DFT results

Formula & Symmetry & Method & Equilibrium volume V$_{0}$ from ML force field relaxation only (no DFT relaxation) [Å³/atom] & ΔE$_{f}$ with both energy and relaxation from an ML potential instead of DFT [eV atom⁻¹] & Machine-learned force field energy above the hull of competing phases (MLFF-optimised geometry, not optimised by DFT) [meV atom⁻¹] \\
\hline
Li2PtP & P63/mmc & a learned potential, on a structure that the potential relaxed and DFT didn't & 14.07 & -0.693 & 39 \\